Task: estimate the r2SCAN+rVV10 result for monoclinic NaNbTe₂ (space group P2₁/m, no. 11).
Answer: formation energy E_f of the most favorable swap defect between two different elements 3.25 eV

Q: What does r²SCAN give for Mn3Fe2Si3 (space group P63/mcm) (elements: metals)?
A: The formation energy E_f of the most favorable swap defect between two different elements is 0.32 eV.

Task: estimate the r²SCAN result for trigonal ThNi₇ (space group P3̄m1, no. 164) (elements: metals).
Answer: formation energy E_f of the most favorable swap defect between two different elements 0.00 eV

Task: estimate the r2SCAN+rVV10 result for tetragonal CsIn₂AsSe₂ (space group P4̄m2, no. 115) (elements: metals).
Answer: formation energy E_f of the most favorable swap defect between two different elements 3.51 eV

Q: What does r²SCAN give for hexagonal InRe₃N₆ (space group P6̄2m, no. 189) (elements: metals)?
A: The formation energy E_f of the most favorable swap defect between two different elements is 9.50 eV.

Q: What does r²SCAN give for ZnWN2 (space group P63mc) (elements: metals)?
A: The formation energy E_f of the most favorable swap defect between two different elements is 6.21 eV.

Q: What does HSE06 give for tetragonal AgBiOTe (space group P4/nmm, no. 129) (elements: metals)?
A: The formation energy E_f of the most favorable swap defect between two different elements is 2.14 eV.

Q: What does r2SCAN+rVV10 give for Sb4Te2Se (space group R-3m)?
A: The formation energy E_f of the most favorable swap defect between two different elements is 0.34 eV.

Task: estimate the r²SCAN result for tetragonal Co₃Rh₃Al₂ (space group P4/mmm, no. 123) (elements: metals).
Answer: formation energy E_f of the most favorable swap defect between two different elements 0.78 eV

Task: estimate the r²SCAN result for tetragonal ScPd₇ (space group I4/mmm, no. 139).
Answer: formation energy E_f of the most favorable swap defect between two different elements 0.36 eV

Task: estimate the r²SCAN result for hexagonal AgBe₄SbO₇ (space group P6₃mc, no. 186) (elements: metals).
Answer: formation energy E_f of the most favorable swap defect between two different elements 4.69 eV

Q: What does r2SCAN+rVV10 give for rhombohedral Bi₃Te₄ (space group R3̄m, no. 166)?
A: The formation energy E_f of the most favorable swap defect between two different elements is 0.36 eV.

Task: estimate the r²SCAN result for Ta2MnCo5B2 (space group P4/mbm) (elements: metals).
Answer: formation energy E_f of the most favorable swap defect between two different elements 0.64 eV

Task: estimate the r2SCAN+rVV10 result for trigonal VTe₂ (space group P3̄m1, no. 164) (remark: another defect is cheaper).
Answer: formation energy E_f of the most favorable swap defect between two different elements 4.31 eV

Q: What does r²SCAN give for B2 RuAl (elements: metals)?
A: The formation energy E_f of the most favorable swap defect between two different elements is 2.05 eV.

Q: What does HSE06 give for monoclinic Cu₂CdGeSeS₃ (space group Cm, no. 8)?
A: The formation energy E_f of the most favorable swap defect between two different elements is 0.38 eV.

Task: estimate the r²SCAN result for monoclinic SrPt₄P₆ (space group C2/m, no. 12).
Answer: formation energy E_f of the most favorable swap defect between two different elements 5.01 eV

Task: estimate the HSE06 result for orthorhombic CsNd₂CuSe₄ (space group Cmcm, no. 63) (elements: metals) (remark: another defect is cheaper).
Answer: formation energy E_f of the most favorable swap defect between two different elements 2.44 eV

Task: estimate the r²SCAN result for orthorhombic Gd₃Cu₅ (space group Cmcm, no. 63) (elements: metals) (remark: another defect is cheaper).
Answer: formation energy E_f of the most favorable swap defect between two different elements 2.27 eV

Task: estimate the r²SCAN result for Ti4Co7Si4 (space group P-43m) (elements: metals).
Answer: formation energy E_f of the most favorable swap defect between two different elements 2.73 eV

Q: What does r²SCAN give for C15 HfCo₂ (elements: metals)?
A: The formation energy E_f of the most favorable swap defect between two different elements is 1.89 eV.

Q: What does r2SCAN+U give for tetragonal FeNbO₄ (space group I4₁md, no. 109) (elements: metals)?
A: The formation energy E_f of the most favorable swap defect between two different elements is 0.04 eV.

Q: What does r²SCAN give for monoclinic Sc₃TeS (space group P2₁/m, no. 11)?
A: The formation energy E_f of the most favorable swap defect between two different elements is 2.74 eV.

Task: estimate the r²SCAN result for orthorhombic SrAl₂C₂ (space group Fddd, no. 70).
Answer: formation energy E_f of the most favorable swap defect between two different elements 6.26 eV